Calculated properties

We ran r2SCAN+D3(BJ) on C₆H₈N₁₀O₁₀ (space group P-1, #2) ((001) plane strained biaxially by +1%) and found that its calculated smallest direct gap is 2.636 eV. When Al2Se5 (space group C2/m) (at 3 GPa) is calculated with M05-2X, the calculated smallest direct gap is 4.364 eV. We ran rVV10 on C₇H₈Cl₂O₄ (space group C2, #5) (P = 8 GPa) and found that its calculated smallest direct gap is 3.342 eV. We ran hybrid DFT (HSE06) on GeS₂ (space group I-42d, #122) (uniaxial strain ∥ [001]: -3%) and found that its calculated smallest direct gap is 3.897 eV, its energy relative to the unstrained cell is 1.419 meV/atom and its uniaxial stress, positive in tension is -0.595 GPa.